| Crystal | Symmetry | Theory | Remark | Total magnetic moment per atom [μB per atom] |
|---|---|---|---|---|
| CsPd2Sn | Pmmn, no. 59 | r²SCAN | - | 0.00 |
| PbHf2O5 | Cmmm, no. 65 | r²SCAN | - | 0.00 |
| LiAlMo2O8 | P-1, no. 2 | r²SCAN+rVV10 | - | 0.00 |
| cubic Laves phase TmPt2 | - | r²SCAN | 4f moments left out | 0.00 |
| C15 CaNi2 | Fd-3m | r²SCAN | the magnetic order is undecided | 0.13 |
| Ag2ZnSiS4 | Pmn21 | HSE06 | - | 0.00 |
| MoIn31P32 | P-43m, no. 215 | r²SCAN+rVV10 | the magnetic order is undecided | 0.02 |
| quartz-type GaPO4 | - | r²SCAN | - | 0.00 |